[GFN1-xTB (tight binding)] ordered InP0.375As0.625 (Amm2), Amm2 chemical order, 54% hetero-pairs: energy per atom referenced to the Amm2-ordered phase with 42% unlike pairs = -3.357 meV/atom